DFT results

Crystal; Symmetry; Theory; Remark; Result
hexagonal GaNNb2; P6_3/mmc, no. 194; r2SCAN meta-GGA; -; "nearest neighbours (Nb–N) 2.20 Å; nearest neighbours (Nb–Ga) 2.81 Å"
tetragonal La2Ni4PdSi3; P-4m2, no. 115; r2SCAN meta-GGA; -; "colour CIELAB (L*) 77; colour CIELAB (a*) 3; colour CIELAB (b*) 7; colour CIELAB (C*) 7"
cubic AlCu3Te4; P-43m, no. 215; r2SCAN meta-GGA; -; "nearest neighbours (Cu–Te) 2.58 Å; nearest neighbours (Al–Te) 2.68 Å"
orthorhombic AgBa2GaSe5; Cmc2_1, no. 36; HSE06 hybrid DFT; -; calculated band gap 0.91 eV
BaPt2SnBi; P21/m; r²SCAN+rVV10; -; "interband ε2 (0.5 eV) 43; interband ε2 (0.75 eV) 48; interband ε2 (1 eV) 40; interband ε2 (1.25 eV) 26; interband ε2 (1.5 eV) 22; interband ε2 (2 eV) 15"
cubic BLa2Rh6; Fm-3m, no. 225; r2SCAN meta-GGA; -; "interband ε2 (0.5 eV) 53; interband ε2 (0.75 eV) 34; interband ε2 (1 eV) 21; interband ε2 (1.25 eV) 27; interband ε2 (1.5 eV) 26; interband ε2 (2 eV) 15"
Sc2Pt2Zn; P4/mbm; r2SCAN meta-GGA; -; "nearest neighbours (Sc–Pt) 2.66 Å; nearest neighbours (Pt–Zn) 2.79 Å"
orthorhombic BeCdSe2; Pmc2_1, no. 26; HSE06 hybrid DFT; -; "calculated least direct gap 2.49 eV; calculated band gap with spin-orbit coupling 2.44 eV"
CsK2BAs2; C2/c; r²SCAN+rVV10; -; "hole mass (at 13° from a) 0.67 m_e; hole mass (along b) 1.5 m_e; hole mass (at 13° from the normal to the ab plane) 2.7 m_e"
tetragonal Bi3La4Ni4Sb5; P-4m2, no. 115; r²SCAN+rVV10; -; states at the Fermi level 0.63 per eV per atom
Ba2NCl; R-3m; r²SCAN+rVV10; -; "mean Bader charge (Ba) 1.36 e; mean Bader charge (N) -1.86 e; mean Bader charge (Cl) -0.85 e"
cubic IrNbZn2; F-43m, no. 216; r2SCAN meta-GGA; -; volume 14.8 Å³ per atom
orthorhombic AgSe3SnY; Cmcm, no. 63; r2SCAN meta-GGA; -; "gap slope with pressure -73.4 meV/GPa; calculated gap slope with log volume 3.58 eV; calculated least direct gap slope with log volume 0.67 eV; hydrostatic bulk modulus 48.9 GPa"
Sr5AgO6; C2/m; r2SCAN meta-GGA; -; "elastic constant (C44) 37.1 GPa; elastic constant (C55) 46.9 GPa; elastic constant (C66) 35.1 GPa; elastic constant (C15) 8.3 GPa; elastic constant (C25) 2.8 GPa; elastic constant (C35) 13.7 GPa"
rhombohedral Ag2BaIn4Rh; R-3m, no. 166; r2SCAN meta-GGA; -; "width of hyperbolic range 0.38 eV; mean interband ε2 from 800 to 2500 nm 28"
Hg; Im-3m; r2SCAN meta-GGA; -; states at Fermi level with spin-orbit coupling 0.20 per eV per atom
orthorhombic BBe5Ni6; Cmmm, no. 65; r2SCAN meta-GGA; -; calculated band gap 0.00 eV
Ti3SbN; C2/m; r2SCAN meta-GGA; -; "nearest neighbours (Ti–N) 2.04 Å; nearest neighbours (Ti–Sb) 2.86 Å"
tetragonal CuGe4La2Zn3; P-4m2, no. 115; r2SCAN meta-GGA; -; "elastic constant (C11) 130 GPa; elastic constant (C12) 61.6 GPa; elastic constant (C13) 58.8 GPa; elastic constant (C33) 146 GPa; elastic constant (C44) 55.4 GPa; elastic constant (C66) 37.2 GPa"
tetragonal FeNb4Ni; P4/mcc, no. 124; r2SCAN meta-GGA; metallic, and in good metals electrons carry most of the heat; "bulk over shear modulus 3.15; longitudinal sound speed 5.61 km/s; transverse sound speed 2.65 km/s; mean sound speed 2.98 km/s; Debye temperature 355 K; minimum lattice thermal conductivity 0.97 W/(m K)"
tetragonal NbRu2Zn; P4/mmm, no. 123; r2SCAN meta-GGA; -; "colour CIELAB (L*) 80; colour CIELAB (a*) -1; colour CIELAB (b*) -1; colour CIELAB (C*) 2"
monoclinic CmMo2O7F; P2/c, no. 13; r2SCAN meta-GGA; -; "field gradient Vzz (Mo) 12.1 ×10²¹ V/m²; field gradient's asymmetry (Mo) 0.54; quadrupole coupling size (Mo) 6.44 MHz; highest NQR line (Mo) 1.84 MHz; field gradient Vzz (F) 3.22 ×10²¹ V/m²; field gradient's asymmetry (F) 0.01"
LaAgSi; P63/mmc; HSE06 hybrid DFT; -; calculated band gap 0.00 eV
Cs2KAsO4; P21/m; r2SCAN meta-GGA; -; volume 21.7 Å³ per atom